Computed values

* Sn2Ba (Pnma, No. 62): AM05 calculated energy gap 0.00 eV
* In2Ga5N7 (I-4m2): r²SCAN lowest ω_opt(Γ) (< 0 if imaginary) 75.49 1/cm, Tr(κL)/3 at 300 K 75.17 W/(m K), lattice thermal conductivity κ⊥ (normal to c) at 300 K 93.48 W/(m K), average κL at 300 K (isotopically pure) 84.82 W/(m K)